Calculated properties

formula, symmetry, system, method, result
HgP2, P63/mmc, at 8 GPa, rVV10, min. optical phonon freq. at Γ (imag. as negative) 24.08 cm^-1
Li₂IBr, "I4̄2d, No. 122", -, DFT-LDA, hole conductivity effective mass (directional harmonic mean) 1.318 m0
InAlGa2As4, Amm2, -, HSE06 hybrid DFT, calculated VBM–CBM gap 1.1 eV
HgMgZnS₃, "Cm, No. 8", -, DFT (PBEsol), polycrystalline transverse sound velocity 2.036 km/s; Debye temperature derived from elastic moduli 242.4 K; hole conductivity effective mass (directional harmonic mean) 0.372 m0